DFT results

LiCuInAlSe4 in I-4 by WC => ΔHf -0.72 eV per atom
Pb2Sn2SeTe3 in R-3m by DFT (LDA) (remark: doubtful: it includes the strain energy of another functional's geometry) => ΔHf -0.33 eV per atom
ZnMgNa2B2N4 in C222 by RPA@r2SCAN => ΔHf -0.60 eV per atom
Nb2Sn2O7 in C2/m by SOGGA11 (remark: doubtful: it includes the strain energy of another functional's geometry) => ΔHf -1.76 eV per atom
manganese phosphide in Cmcm by r2SCAN+rVV10 => ΔHf -0.08 eV per atom; vs expt.: MnP (Pnma): formation enthalpy -27 kcal/mol, or -0.585 eV/atom (298 K)
PtK2C2 in P-3m1 by DFT (LDA) (remark: doubtful: it includes the strain energy of another functional's geometry) => ΔHf -0.02 eV per atom
TiAg3LiS4 in P-43m by SevenNet-0+D3(BJ) (machine-learned potential) => ΔHf -0.67 eV per atom
Bi4Pb2ZnCd in I-4 by r2SCAN+SOC (remark: doubtful: it includes the strain energy of another functional's geometry) => ΔHf 0.07 eV per atom
LiCo2Si in Fm-3m by DFT-r2SCAN => ΔHf -0.31 eV per atom
K2BaSrI6 in R3 by MACE-MPA-0 (machine-learned potential) => ΔHf -1.79 eV per atom
InNi5 in C2/m by DFT-PBEsol => ΔHf -0.01 eV per atom
BaPO3 in R3m by MACE-MPA-0 (machine-learned potential) => ΔHf -2.47 eV per atom
AgAl2BaGe in I4mm by BEEF-vdW (remark: doubtful: it includes the strain energy of another functional's geometry) => ΔHf -0.32 eV per atom
InCuTi2 in P4/mmm by DFT-r2SCAN => ΔHf -0.18 eV per atom
SnFe6Si in P4/mmm by DFT-PBEsol => ΔHf -0.14 eV per atom
SnCuRhMg in F-43m by r2SCAN+rVV10 => ΔHf -0.33 eV per atom